- monoclinic hafnium oxide, oxygen monovacancy complexed with tin substituting for hafnium, charge -2, on the O site with 3 Hf at 2.04 to 2.14 Å, atom: Sn with 4 O at 2.16 to 2.60 Å, part of the defect: PBEsol ΔSCF on r2SCAN geometries (remark: such values missed their lab check, which had only other elements) Sn 3d XPS chemical shift vs. Sn on the Hf site (q = 0) -2.75 eV
- diamond-cubic germanium [Fd-3m], tin at a substitutional site complexed with arsenic at a substitutional site, at the measured lattice, charge +1, atom: Sn with 3 Ge at 2.58 to 2.59 Å and 1 As at 2.63 Å, part of the defect: PBEsol ΔSCF on r2SCAN geometries (remark: such values missed their lab check, which had only other elements; one k-point can split like atoms by about 0.3 eV) Sn 3d XPS chemical shift vs. Sn on the Ge site (q = 0) 0.48 eV
- amorphous Al2O3 on SnO(001), Sn atom (bonded to 4 O at 2.06 to 2.14 Å and 1 Al at 2.66 Å; 1.9 Å from the defect's centre; 2.0 Å into the SnO from the interface) at a regular Sn-Al bond with added H (charge +1; 0.3 Å into the SnO from the interface) in a stack: HSE06 ΔSCF on HSE06+D3(BJ) geometries (remark: atoms' shifts narrowly missed their lab check; one small model of the interface; the passivant doesn't stay bonded at the defect; the named bond stays whole, and another breaks) Sn 3d CLS vs. the mean BE in the defect-free SnO interior 0.69 eV
- zinc-blende ZnSe [F-43m], tin substituting for zinc, charge +2, atom: Sn with 4 Se at 2.56 Å, part of the defect: PBEsol ΔSCF on r2SCAN geometries (remark: such values missed their lab check, which had only other elements; less sure, as charge may have moved towards the hole) Sn 3d XPS chemical shift vs. Sn on the Zn site (q = 0) 1.98 eV